formula & system & method & remark & IR intensity per cell with the field normal to the surface [km/mol] \\
\hline
H–Si(100)(2×1) with one Si–H bond per dimer atom & band of the Ru-C stretch of CH bonded to two C and Ru (the higher in wavenumber of 2 such; one mode per cell) at the reacting site after the step Si-H* + RuCp2 → Si-Ru(C5H5)* + CpH, slab model with a cell area of 1.2 nm² & PBEsol & not checked against measurements; the product may have lower forms & 0.5 \\